crystal; space group; system; functional; off-centre shift of nitrogen relative to the lattice site [Å]
bixbyite In₂O₃; Ia-3, cubic; N_O center, net charge -1 e; r2SCAN; 0.02